When ordered Ba0.5Sr0.5ZrO3 (P4/mmm) is calculated with GGA-PBE (remark: doubtful: it includes the strain energy of another functional's geometry), the formation energy is -3.24 eV/atom.
When TaNbCo4 (R-3m) is calculated with GGA-PBEsol (remark: doubtful), the magnetic moment is 0.07 μB/atom.
When Si2GeN4 (P21/m) (+1% uniaxial strain along [010]) is calculated with GFN1-xTB (tight binding) (remark: without LO-TO splitting), the highest zone-center phonon is 855 cm-1.
When Ge3Si5 (Pm) (-2.4% uniaxial strain along [100], other dimensions held) is calculated with HSEsol, the calculated band gap is 0.51 eV.